## CdMnTe2 (space group R3m)
GGA-PBEsol results
remark: not the ground state
atomic volume: 32.4 Å3/atom

## ZrSnO4 (space group P-3m1)
PBE+D3(BJ) results
atomic volume: 13.8 Å3/atom